1. MoPO5 (C2/c, #15), P = 4 GPa: r²SCAN unit-cell parameter a 7.416 Å, cell parameter along the b axis 6.952 Å, c 7.268 Å, volumetric mass density 4.249 g/cm^3, mean nearest-neighbour (NN) spacing 1.623 Å, distance from phosphorus to the closest atom in its first coordination shell 1.518 Å; vs measured: MoPO5 (P4/n) at ambient pressure: density = 4.06 g/cm³ (single crystal, directly measured density)
2. Fe2Co3 (P3m1, #156): PBEsol unit-cell parameter a 2.462 Å, c 20.47 Å, volumetric mass density 8.917 g/cm^3, mean nearest-neighbour (NN) spacing 2.446 Å, distance from iron to the closest atom in its first coordination shell 2.462 Å, maximum first-shell Fe–neighbour separation r_max 2.575 Å